1. FeCoNi2(111) surface (P42/mmc): DFT-r2SCAN surface energy σ 2.61 J/m2
2. BeTe (F-43m): DFT-r2SCAN D_calc 5.01 g/cc, formation energy ΔE_cp relative to the most competing phases -465 meV/atom, E_coh per atom 3.50 eV atom⁻¹ [observed: density 5.09 g/cm³, cohesive energy 661 kJ/mol (heats of formation)]
3. ZnTiWO6 (P21): DFT-r2SCAN modulus of rigidity 36 GPa, E 95 GPa
4. Ti5Si3C(11-20) surface (P63/mcm): DFT-r2SCAN workfunction 4.64 eV
5. BaSr2Nb4O8Te (P21/m): DFT-PBEsol theoretical electronic band gap 0.68 eV
6. AsO2 (Pnma): r²SCAN+rVV10 r2SCAN-BTE phonon thermal conductivity at 300 K, maximised over all directions 4.12 W/m-K
7. Ba5Pd4S2 (Immm): DFT-PBEsol modulus of rigidity 20 GPa, E 50 GPa
8. ordered Hf0.5Zr0.5(11-21) surface (P-6m2): DFT-r2SCAN surface energy σ 1.97 J/m2
9. Ni12Ga6Si (R-3): DFT-r2SCAN formation enthalpy -0.29 eV atom⁻¹
10. ordered InAs0.5P0.5 (P-4m2), temperature: 300, mass of: P, mass: 14.0: Boltzmann equation in r²SCAN+rVV10, with P's mass set to 14 average lattice thermal conductivity at 300 K (BTE, r2SCAN) with the atomic mass of one element changed 32.14 W/m-K, largest eigenvalue of κ_lat (r2SCAN, phonon BTE, T = 300 K, one element's mass altered) 33.09 W/m-K, lowest directional κ_L at 300 K (r2SCAN, phonon BTE, mass of one element altered) 30.24 W/m-K, κ_L,max/κ_L,min at 300 K (r²SCAN, BTE, mass of one element modified) 1.09, κ_lat (avg., isotopically pure, 300 K, r2SCAN-BTE, mass of one element modified) 32.23 W/m-K, r²SCAN BTE mode-averaged phonon linewidth normalized by frequency at 300 K with mass substitution on one element 0.80 %
11. Nb2MoGa (P42/mmc), spin-orbit: if heavy: r²SCAN with the coupling to phonons Sommerfeld coefficient γ (r2SCAN, SOC-corrected where applicable) 14.26 mJ/(mol K²)
12. Mg4Ti2Ta3N9 (C2/m): DFT-r2SCAN D_calc 7.84 g/cc, formation energy ΔE_cp relative to the most competing phases 61 meV/atom, E_coh per atom 6.04 eV atom⁻¹, density of states at the Fermi level 0.28 per eV per atom
13. BaTa2Si4O14 (Pc): DFT-r2SCAN D_calc 4.52 g/cc, E_coh per atom 6.76 eV atom⁻¹
14. InAl2As3 (Cmc21): r²SCANh formation enthalpy -0.57 eV atom⁻¹
15. Hf(SeO3)2(0001) surface (P-3): r²SCAN+rVV10 ionization potential (IP) 6.09 eV
16. Be2Si2C3 (I-4m2): DFT-r2SCAN magnetization M 0.00 μB/atom
17. InNbBr6 (P312): r²SCAN+rVV10 volume per atom 31.6 Å3/atom
18. BaScHfSbSe6 (Pc): HSEsol, of the electrons alone, at long wavelengths refractive index 2.982, Δn 0.153
19. Ba7Cd2Zn4Hf4O21 (I-4m2): DD-RSH-CAM with spin-orbit coupling theoretical electronic band gap 5.49 eV
20. La3Ag (Pm-3m), (310) surface: r²SCAN+rVV10 (remark: perhaps lowered by a distortion) surface energy σ 0.86 J/m2
21. HgCd3Se8 (R-3): r²SCAN+rVV10 volume per atom 24.6 Å3/atom
22. LiPdAg6 (Fm-3m), spin-orbit: if heavy: DFT-r2SCAN r2SCAN electron-phonon resistivity at 300 K in the lowest-resistivity direction, including any SOC correction 3.75 μΩ-cm, resistivity along the most resistive direction divided by that along the least resistive (r²SCAN, any spin-orbit correction included) 1.00, Ziman resistivity ρ_e-ph at T = 77 K (r²SCAN plus SOC correction, if any) 0.68 μΩ-cm, phonon-limited TCR at 300 K (r2SCAN, including any SOC correction) 0.355 % per K, r2SCAN Drude scattering time τ of electrons at 300 K, including any SOC correction 34.5 fs, bare plasma frequency from the r2SCAN functional, after any correction for spin-orbit effects 6.15 eV
23. Ni2HgAl3 (R-3m): r²SCAN, Reuss's bound at 300 K Reuss bulk modulus K_R at 300 K (r2SCAN) 107.8 GPa
24. Ta2O3N (Pn-3m): DFT-PBEsol volume per atom 10.1 Å3/atom
25. W4IrC3 (P-6m2): time-dependent r²SCAN main EELS peak energy (TDDFT) 28.1 eV
26. ordered K2MgZr0.5Ti0.5Si2 (P-42m): DFT-r2SCAN modulus of rigidity 19 GPa, E 47 GPa
27. TiAl4(231) surface (I4/m): DFT-r2SCAN workfunction 4.05 eV
28. BaSrMgP2 (Cmc21): phonons at Γ and the response to a field (r²SCAN+rVV10) static dielectric constant ε_s (AMSET input) 14.7, polar phonon effective energy ħω_eff 34 meV
29. Ra2AuO4 (I4/mmm): DFT-r2SCAN volume per atom 17.4 Å3/atom
30. Pd5Au7 (C2/m): DFT-r2SCAN modulus of rigidity 44 GPa, E 121 GPa
31. HgZnBe2Te4 (P-4m2): HSE06 with spin-orbit coupling where it matters, averaged at 300 K, over all directions avg. m_h* at the HSE06 level 0.32 m_e
32. Mg2BeB3CN (P3m1): DFT-r2SCAN volume per atom 8.2 Å3/atom